Formula & Space group & System & Functional & Remark & Result \\
\hline
polar orthorhombic (Pca21) ZrO2 with La on 6.25% of the cation sites and compensating vacancies on 1.56% of the O sites & - & stress-free, one quasi-random Zr30La2O63 cell & LDA & - & average low-frequency dielectric constant at constant strain 25.8; ε11^S (static, a = long axis) 22.0; κ along b (static, fixed strain) 27.1; εcc(0) at fixed strain, c being the polar axis 28.2 \\
orthorhombic ZrO2 (Pca21, No. 29) with 6.25% of its cations replaced by Y, one (001) cation plane being filled before the adjacent one is started, and 1.56% of its O sites left vacant to balance the charge & - & unstressed Zr30Y2O63 supercell, single-domain, long axis labelled 1, positive 3 along the polarization relative to the fluorite parent phase & PBEsol & not checked against measurements & elastic tensor component C11 334 GPa; elastic tensor component C22 384 GPa; elastic tensor component C33 384 GPa; elastic tensor component C23 135 GPa; elastic tensor component C13 110 GPa; elastic tensor component C12 142 GPa \\
bare RuAl(110) surface & - & C atom (bonded to 3 F and C; one of 2 alike) of intact adsorbed hexafluoroacetylacetone (enol), 1.00 nm⁻² coverage & PBEsol ΔSCF on r2SCAN+rVV10 geometries & its lab check passed, but had no case like this & C 1s core-level binding energy relative to EF (calibrated against one experimental peak) 291.34 eV \\
InGaZnO4 quenched into the amorphous state at 270 K ps⁻¹ & - & H atom (neighbours Ga at 1.56 Å (which has 3 O); nearest O at 2.60 and 2.62 Å) at interstitial H (charge -1; as H on metal; nearest metals Ga at 1.6 Å, Zn at 2.5 Å, Zn at 2.8 Å, Ga at 3.1 Å and Ga at 3.2 Å) & r2SCAN & such values missed their lab check, which had only other elements; a learned potential made the glass; usually not the lowest form at this charge & nuclear quadrupole coupling constant C_Q of ²H 0.076 MHz; asymmetry parameter η of the electric field gradient tensor 0.01 \\
amorphous In-Ga-Zn oxide (In:Ga:Zn = 10:1:1) & - & O atom (bonded to 3 In; 2.53 Å from the defect) at interstitial H (charge -1; as H on metal; nearest metals In at 1.9 Å, In at 2.2 Å, In at 2.5 Å, In at 3.4 Å and In at 3.6 Å) & r2SCAN & such values missed their lab check; a learned potential made the glass; usually not the lowest form at this charge; includes a lasting rearrangement of the glass & ¹⁷O NMR quadrupolar coupling parameter C_Q 5.52 MHz; asymmetry parameter η of the electric field gradient tensor 0.26 \\
gaseous TaF5(PH3)⁺ & - & doublet, in loosely held pieces, cation of: pentafluoro(phosphine)tantalum & ωB97X-D3(BJ) & - & minimum Ta-F distance 1.836 Å; distance between Ta and P 4.249 Å \\
initially bare Ru(0001), after adsorbing 15.9 N per nm² & - & reaction N(g) → N(surface), 0.76 nm² cell & rev-vdW-DF2//r2SCAN+rVV10 & r2SCAN+rVV10 missed its lab check; a rebuilt layer, which a real surface needn't reach & avg. reaction energy, zero to current coverage -5.25 eV \\
the gas-phase reaction GeCpCl3 → GeCl3 + Cp & - & - & ωB97M(2)//PBE0-D3(BJ) & not checked against measurements & bond dissociation enthalpy, ΔH_298 266.5 kJ mol⁻¹ \\
the gas-phase ion-pair formation e⁻ + AlBr2I → AlBr2⁺ + I⁻ + e⁻ & - & - & CCSD(T)//ωB97X-D3(BJ) & not checked against measurements & thermodynamic threshold energy at 0 K 7.98 eV \\
one Sc atom on free-standing nanoporous graphene with a pore made by removing one carbon hexagon, its 6 rim atoms replaced by N & - & adatom at its binding site & r2SCAN+rVV10 & this method missed its lab check & distance from the sheet's mid-plane 0.00 Å \\
Mg at the Σ17 (530)[001] symmetric tilt grain boundary in bcc Mo & - & one solute atom per 0.87 nm² & RPBE & the same calculation in r2SCAN missed its lab check & lowest segregation energy, referenced to a substitutional site in bulk Mo (negative values favour segregation) -0.32 eV \\
gallium(III) nitride (GaN) & P63mc & Zn_Ga at the ESF on the (0001) plane, defect charge of -1 & r2SCAN & - & net atomic charge of Zn from Bader analysis, site nearest the fault plane 1.11 e; nearest-neighbour distance of Zn at the site closest to the fault plane 2.016 Å; Bader charge on Zn in the bulk-like region far from the fault 1.12 e; distance between Zn and its closest neighboring atom, far from the fault 2.02 Å \\
N2 on the Si-terminated (111) surface of CoSi2 & - & - & rev-vdW-DF2 & - & r(N–N) within the adsorbate 1.10 Å \\
gas-phase reaction Si(NC4H8)(OMe)3 → Si(OMe)3 + NC4H8 & - & NC4H8: pyrrolidino & PBE0-D3(BJ) & not checked against measurements & bond dissociation enthalpy, ΔH_298 399.9 kJ mol⁻¹; reaction entropy ΔSr (298 K, 1 bar) 194 J/(mol K) \\
a-Ga2O3 & - & Ga atom (neighbours O at 1.89, 1.92, 2.01 and 2.07 Å; H at 1.57 Å; nearest metal Ga at 2.92 Å; 1.57 Å from the defect) at an O vacancy holding one H (charge -1; as H on metal; the missing O was bonded to 3 Ga; nearest metals Ga at 1.7 Å, Ga at 1.9 Å, Ga at 2.2 Å, Ga at 2.7 Å and Ga at 3.2 Å) & HSE06 on r2SCAN geometries & such values missed their lab check; a learned potential made the glass; metals trap two of the electrons, and in HSE06 such forms are almost never as stable as charge +1 & C_Q (e²qQ/h) of ⁷¹Ga -27.0 MHz; asymmetry parameter η of the electric field gradient tensor 0.26 \\
rutile TiO2 with 3 Te for Ti in 8 formula units & - & one quasi-random cell, stress-free, space group C2, the ideal rutile cell's axes a ≤ b & r2SCAN+rVV10 & this method missed its lab check; the cell is polar, so this may be a frozen ferroelectric's response; undoped rutile TiO2 comes out much too soft & soft-mode wavenumber along a 72 1/cm; ω_soft (E ∥ b) 72 1/cm; polar soft-mode frequency ωSM along c 158 1/cm; relative weight of the soft mode in the phonon part of the permittivity (E ∥ a) 0.24; soft-mode fraction of the ionic dielectric constant along b 0.24; relative contribution of the soft mode to the lattice dielectric constant along c 0.32 \\